DFT results

According to transition-state theory on HSE06-D3(BJ)//r2SCAN+rVV10, the reaction [C6H5O3P]H* + Hf(NMe2)4 → [C6H5O3P]Hf(NMe2)3* + HNMe2 (Hf(NMe2)4 = tetrakis(dimethylamido)hafnium) at a full inhibitor layer of phenylphosphonic acid (bound by PhPO3H2 + OH* → PC6H5O3* + H* + H2O; 3.3 per nm²) on non-crystalline HfO2 with 6.7 surface OH groups per square nanometer (A = 1.19 nm², P = 10 Pa) (remark: not checked against measurements; from a constrained structure, not a true saddle; one patch of a glass that a learned potential made; the separated products may be too high; the top may be a constrained point on the way into the layer; with estimated vibrations) has a log10 of the net rate per site in s⁻¹, ignoring competing reactions (150 °C) of -8.3, a log10 of the net rate per site in s⁻¹, ignoring competing reactions (250 °C) of -7.8 and a log10 of the net rate per site in s⁻¹, ignoring competing reactions (350 °C) of -7.4.